Calculated properties

elemental silicon (Si) in Fd-3m, ordered alloy formed by replacing 1 out of every 16 Si atoms with As, neutral Si15As supercell, space group F-43m; r2SCAN; average lattice parameter a referred to the host unit cell 5.445 Å; volume difference from the pure host crystal per arsenic atom 0.8 Å³
gallium mononitride (GaN) in P63mc, ordered alloy formed by replacing 1 out of every 8 Ga atoms with Cd, wurtzite phase, neutral Ga7CdN8 cell with P3m1 symmetry; r2SCAN; average lattice parameter a referred to the host unit cell 3.224 Å; average lattice constant ⟨c⟩ in terms of the host cell 5.299 Å; volume difference from the pure host crystal per cadmium atom 8.1 Å³
aluminium nitride (AlN) in P63mc, ordered alloy formed by replacing 1 out of every 8 N atoms with As, wurtzite phase, neutral Al8N7As cell with P3m1 symmetry; RPBE; average lattice parameter a referred to the host unit cell 3.264 Å; average lattice constant ⟨c⟩ in terms of the host cell 5.219 Å
Ge in Fd-3m, ordered alloy with Si on 1 of 8 Ge sites, neutral Ge7Si cell of symmetry P-43m; RPBE; average lattice parameter a referred to the host unit cell 5.767 Å
GaAs in F-43m, ordered alloy with Sb on 1 of 8 As sites, neutral Ga8As7Sb cell of symmetry F-43m; r2SCAN; average lattice parameter a referred to the host unit cell 5.731 Å; volume difference from the pure host crystal per antimony atom 11.9 Å³
C in Fd-3m, ordered alloy with Ga on 1 of 16 C sites, neutral C15Ga cell of symmetry F-43m; r2SCAN; average lattice parameter a referred to the host unit cell 3.711 Å; volume difference from the pure host crystal per gallium atom 12.1 Å³